Calculated properties

| Formula | Symmetry | System | Method | Density of states within about 0.2 eV of the Fermi energy [states/eV per atom] |
|---|---|---|---|---|
| WC-type NbN | - | biaxially strained by +1.2% in the (10-10) plane | DFT-LDA | 0.110 |
| In4NAs3 | Pmm2 | - | DFT-LDA | 0.048 |